Simulation summary

PbHg2SeTe2 (P3m1)
functional: r2SCAN+rVV10
electronic DOS in a window of about ±0.2 eV centered on the Fermi energy: 0.276 states/eV per atom